LaCoAl4Si2 (P4/mmm); DFT (r2SCAN); stiffness matrix element C11 202 GPa; stiffness matrix element C12 57.7 GPa; stiffness matrix element C13 56.7 GPa; stiffness matrix element C33 196 GPa; stiffness matrix element C44 74.5 GPa; stiffness matrix element C66 59.1 GPa
ScZrNi4Al2 (P-6m2); DFT (r2SCAN); stiffness matrix element C11 227 GPa; stiffness matrix element C12 117 GPa; stiffness matrix element C13 102 GPa; stiffness matrix element C33 198 GPa; stiffness matrix element C44 51.3 GPa